DFT results

Task: estimate the r²SCAN+rVV10 result for Pu2PaCs3Te6 (C2/m).
Answer: mean Bader basin volume (Cs) 40.7 Å³, mean Bader basin volume (Pa) 24.0 Å³, mean Bader basin volume (Pu) 24.6 Å³ and mean Bader basin volume (Te) 49.2 Å³

Task: estimate the r2SCAN meta-GGA result for FeNb (R-3m).
Answer: states at the Fermi level per eV per atom of its element (Nb 4d) 0.80 and states at the Fermi level per eV per atom of its element (Fe 3d) 0.53

Q: What does r²SCAN+rVV10 give for Ba2Bi (I4/mmm)?
A: The states at the Fermi level is 0.41 per eV per atom.

Q: What does r2SCAN meta-GGA give for Ga2ZnSr3 (Cmmm)?
A: The plasma frequency is 4.83 eV, the rms Fermi velocity is 6.63 ×10⁵ m/s, the resistivity times mean free path is 14.8 ×10⁻¹⁶ Ω m², the lowest plasma frequency is 4.70 eV, the highest plasma frequency is 5.05 eV and the resistivity times mean free path along best axis is 13.6 ×10⁻¹⁶ Ω m².

Task: estimate the r²SCAN+SOC result for PtCeRa2O6 (Fm-3m).
Answer: r2SCAN gap with the coupling 1.32 eV

Q: What does r²SCAN+rVV10 give for PuSn2Sb (P4/mmm)?
A: The resistivity times mean free path along worst axis is 15.5 ×10⁻¹⁶ Ω m².

Q: What does r²SCAN+U give for FeReF6 (C2/m)?
A: The mean Bader charge (Fe) is 1.66 e, the mean Bader charge (Re) is 2.58 e and the mean Bader charge (F) is -0.71 e.

Q: What does r²SCAN+rVV10 give for C13H14N6O6 (P-1)?
A: The electron mass (at 5° from [1−10]) is 13 m_e and the electron mass (at 10° from [110]) is 17 m_e.